Simulation summary

| formula | case | functional | QTAIM charge of the reacting Cu atom at the transition state [e] | QTAIM charge of the reacting Al atom at the transition state [e] | QTAIM charge of the reacting H atom at the transition state [e] |
|---|---|---|---|---|---|
| Cu (111), bare | reaction AlHMe2 → AlMe2* + H* (AlHMe2 = hydridodimethylaluminium) at a full inhibitor layer of butanethiol (bound by BuSH → C4H9S* + ½ H2; 6.1 per nm²), in-plane cell area 1.48 nm² | r2SCAN+rVV10 | 0.00 | 2.35 | -0.39 |